According to GFN1-xTB (tight binding), InB3P4 (P-43m) has an elastic stiffness constant C11 of 174.1 GPa, an elastic stiffness constant C12 of 85.66 GPa and an elastic stiffness constant C44 of -15.64 GPa.
According to DFT-PBEsol, TlY2CuS4 (Cmcm) (remark: doubtful) has a one-third of the trace of the high-frequency dielectric tensor of 8.218.
According to RPBE, TiCu2Al (P4/mmm) has a computed energy band gap of 0.0 eV.
At the DFT-PBE level, Hf2S3O (P2_1) (-1.2% (001) biaxial strain) shows an effective mass of electrons of 0.87 m₀.